Calculated properties

According to DFT-HSE06, Cs2MgSnS4 (space group I-42m, no. 121) has a computed band gap of 3.6 eV. At the r2SCAN+rVV10 level, CrIr2 (space group C2/m, no. 12) shows a computed band gap of 0.0 eV. At the B3LYP level, Cs2NaBi (space group P6_3/mmc, no. 194) shows a computed band gap of 1.0 eV. According to evGW@r2SCAN, pyrite-type GeN2 (space group Pa-3) (-3% uniaxial strain along [111], other dimensions held) has a computed band gap of 4.7 eV.